Task: estimate the r2SCAN meta-GGA result for LaMg4Co(101) surface (Pmma, orthorhombic) (outermost layer a half-occupied layer of Mg, subsurface La).
Answer: average surface stress (fxx + fyy)/2 (positive in tension) 0.4 N/m

Q: What does r2SCAN meta-GGA give for niobium-vacancy-assisted migration of niobium-site palladium in bcc columbium?
A: The E_mig for 3D diffusion is 1.17 eV, the highest saddle-point energy for solute jumps is 1.17 eV, the activation energy of the diffusion coefficient is 3.75 eV, the vacancy formation energy is 2.82 eV and the impurity-vacancy binding energy (positive for attraction) is 0.24 eV.